Simulation summary

BiSi3 (space group Im-3m, no. 229) / RPBE (remark: doubtful: it includes the strain energy of another functional's geometry) / enthalpy of mixing ΔH_mix with respect to pure Pm-3m silicon and Pm-3m bismuth 301.6 meV atom⁻¹
Bi7Si (space group Pm-3m) / revPBE (remark: doubtful: it includes the strain energy of another functional's geometry) / enthalpy of mixing ΔH_mix with respect to pure Pm-3m silicon and Pm-3m bismuth 139.2 meV atom⁻¹